crystal, space group, system, method, remark, surface energy γ [J m⁻²]
Ag2HgGeSe2Te2, Fmm2, "(110) surface plane, 12.3 Å thick film", DFT-HSE06, doubtful: it includes the strain energy of another functional's geometry, 0.29